DFT results

Formula & System & Theory & Remark & Infrared band strength per cell for out-of-plane polarisation [km/mol] \\
\hline
amorphous InGaZnO4 with 6.9 OH per nm² & band of the twist of SiH2 bonded to two O (mixed with the bend of OH bonded to two Zn; one mode per cell) at the reacting site after the step O-H* + O-SiH2(NEt2)* → (O)2SiH2* + HNEt2 (earlier: SiH2(NEt2)2 binds at O-H and loses NEt2 as HNEt2), 1.2 nm² cell & r2SCAN+rVV10 & not checked against measurements; one small patch, and a learned potential made the glass; the product may have lower forms & 4.9 \\
α-cristobalite SiO$_2$(101) surface with 4.9 single silanol groups per nm² & band of the Hf-N stretch of NH2 bonded to Hf (mixed with the rock of NH2 bonded to Hf; one mode per cell) at the reacting site after the step O-HfI3* + NH3 → O-HfI2(NH2)* + HI (earlier: HfI4 binds at O-H and loses I as HI), 1.6 nm² surface cell & r2SCAN+rVV10 & not checked against measurements; the product may have lower forms & 0.1 \\
(110)-oriented silicon with hydrogen surface termination outside the reaction site & band of the rock of AsH2 bonded to Ge (mixed with the wag of AsH2 bonded to Ge; one mode per cell) at the reacting site after the step AsH3(g) → AsH2* + H* (at two bonded surface atoms (bare Ge and bare Ge)), 1.3 nm² surface cell & rev-vdW-DF2 & not checked against measurements; the product may have lower forms & 1.7 \\
β-Si$_3$N$_4$(0001) covered with NH$_2$ (6.0 nm⁻²) and NH (6.0 nm⁻²) & band of the wag of NH2 bonded to Hf and Si (mixed with the twist of NH2 bonded to Hf and Si; the highest in wavenumber of 3 such; one mode per cell) at the reacting site before the step N-H* + N-HfCl3* → (N)2HfCl2* + HCl (earlier: HfCl4 binds at N-H and loses Cl as HCl), 1.5 nm² surface cell & rev-vdW-DF2 & not checked against measurements & 32 \\